Calculations on Cu at the Σ9 (114)[1-10] symmetric tilt grain boundary in bcc Mo (1.19 solute atoms per nm²) with PBEsol (remark: the same calculation in r2SCAN missed its lab check) yield an impurity segregation energy at its preferred segregation site, relative to its preferred site in bulk molybdenum (negative if bound) of -1.01 eV.